Calculations on molybdenum at the silicon position (Mo_Si) in beta-SiC (neutral defect with 2 unpaired electrons, concentration 1 × 10²⁰ cm⁻³) with HSE06 (partly with r²SCAN force constants) + T-matrix and Boltzmann transport (remark: the same calculation in r2SCAN missed its lab check; leaves out scattering by the defect's spin or reorientation; from a small supercell, whose images affect the defect strongly) yield an average phonon-defect scattering rate at 2 THz due to force-constant changes only of 0.11 ns⁻¹, an average phonon-defect scattering rate at 3 THz due to force-constant changes only of 0.62 ns⁻¹, an average phonon-defect scattering rate at 4 THz due to force-constant changes only of 2.5 ns⁻¹, an average phonon-defect scattering rate at 6 THz due to force-constant changes only of 59 ns⁻¹, an average phonon-defect scattering rate at 8 THz due to force-constant changes only of 130 ns⁻¹ and an average phonon-defect scattering rate at 12 THz due to force-constant changes only of 46 ns⁻¹.